Simulation summary

Ca2Hg7 (P-3m1) / DFT (r2SCAN) / net spin moment 0.00 μB/atom
Bi2RhLi (P-3m1) / DFT (r2SCAN) / net spin moment 0.00 μB/atom
K2Te2O5 (P21/c) / DFT (r2SCAN) / shear elastic modulus 17 GPa / Young's modulus 44 GPa
InScTe3 (R3m) / DFT (r2SCAN) / theoretical Eg 0.76 eV
Nb4AlC3 (P63/mmc), dilute N solute / DFT (r2SCAN) / enthalpy of solution of N substituting for C -1.98 eV / ΔH_sol(N on C site) at saturation 0.79 eV / misfit volume of substitutional nitrogen on the carbon sublattice -0.1 Å³
NiSi32 (I-43m), nonmagnetic calculation / r2SCAN+rVV10 / mass density 2.47 g cm⁻³ / E_coh 4.79 eV per atom
MgGeAs2 (I-42d) / hybrid DFT (HSE06) / ΔE for the lowest-energy site swap of two unlike atoms 1.29 eV
CdMgBaSe3 (Cmcm) / r2SCAN+rVV10 / bulk elastic modulus 43 GPa